First-principles data

PBE+rVV10L predicts that a two-dimensional structure of rhombohedral BiSbSnTe4 in R3m (1L) has an energy of formation of -0.18 eV/atom.

HSE06 gives a two-dimensional structure of monoclinic AlInS3 in Cm (2-layer-thick film) (remark: doubtful) an ionization energy of 7.10 eV.

LDA gives tetragonal Ba2O6RuZr in P4/mmm (remark: doubtful: it includes the strain energy of another functional's geometry) an energy of formation of -2.93 eV/atom.

PBEsol gives a (1 1 0) slab of orthorhombic PdPtZn2 in Pmmm (8.7 Å thick) a work function of 4.95 eV.